DFT results

1. GaN, two-dimensional crystal: DFT-PBE average in-plane Young's modulus Y_2D 109.6 N/m
2. MgSnS2, two-dimensional crystal: PET-MAD-S 1.6 (machine-learned potential) average in-plane Young's modulus Y_2D 36.48 N/m
3. LiBr, two-dimensional crystal: DFT-PBEsol average in-plane Young's modulus Y_2D 9.85 N/m
4. WMoTe4, two-dimensional crystal: MACE-MPA-0 (machine-learned potential) average in-plane Young's modulus Y_2D 70.23 N/m
5. ZrTiP2Cl2, two-dimensional crystal: DFT-PBEsol average in-plane Young's modulus Y_2D 60.40 N/m
6. H3OF, two-dimensional crystal: DFT-PBE average in-plane Young's modulus Y_2D 4.48 N/m
7. BiSbSTe2, sheet: DFT-PBE average in-plane Young's modulus Y_2D 41.99 N/m
8. HfSnS4, two-dimensional crystal: DFT-PBEsol average in-plane Young's modulus Y_2D 64.44 N/m
9. PbSe, two-dimensional crystal: DFT-PBEsol average in-plane Young's modulus Y_2D 53.25 N/m
10. PtS2, two-dimensional crystal: LAK average in-plane Young's modulus Y_2D 91.42 N/m
11. HfZrN2I2, two-dimensional crystal: SevenNet-l3i5 (machine-learned potential) average in-plane Young's modulus Y_2D 100.2 N/m
12. In2TeSe, sheet: DFT-PBEsol average in-plane Young's modulus Y_2D 46.68 N/m
13. PtSSe, two-dimensional crystal: DFT-PBEsol average in-plane Young's modulus Y_2D 73.63 N/m
14. SnSe2, sheet: DFT-PBE average in-plane Young's modulus Y_2D 56.32 N/m
15. SnGeS2Se2, two-dimensional crystal: DFT-PBEsol average in-plane Young's modulus Y_2D 70.14 N/m
16. HfNBr, two-dimensional crystal: DFT-PBE average in-plane Young's modulus Y_2D 143.5 N/m
17. GeSSe, sheet: MACE-MPA-0 (machine-learned potential) average in-plane Young's modulus Y_2D 54.72 N/m
18. GaSe, two-dimensional crystal: PET-OMAD-S (machine-learned potential) average in-plane Young's modulus Y_2D 64.81 N/m
19. MoTe2, two-dimensional crystal: PET-OMat-S (machine-learned potential) average in-plane Young's modulus Y_2D 73.31 N/m
20. ZnSiBr6, two-dimensional crystal: DFT-PBEsol average in-plane Young's modulus Y_2D 24.77 N/m
21. WMoSe4, two-dimensional crystal: PET-MAD-S 1.6 (machine-learned potential) average in-plane Young's modulus Y_2D 93.51 N/m
22. In2SeS, two-dimensional crystal: DFT (LDA) average in-plane Young's modulus Y_2D 56.47 N/m
23. WMoS4, two-dimensional crystal: GFN1-xTB (tight binding) average in-plane Young's modulus Y_2D 95.41 N/m
24. VS2, two-dimensional crystal: DFT (LDA) (remark: doubtful) average in-plane Young's modulus Y_2D 100.7 N/m